Computed values

compound, symmetry, theory, result
Zn2NiF6, C2/m, r2SCAN+U, "theoretical direct-gap volume deformation potential aV 0.34 eV; volume dependence of the magnetic moment, ∂ln m/∂ln V 0.01; B 83.4 GPa"
MoO2(TeO3), P21/c, r2SCAN+rVV10, theoretical direct-gap volume deformation potential aV 6.38 eV; B 35.9 GPa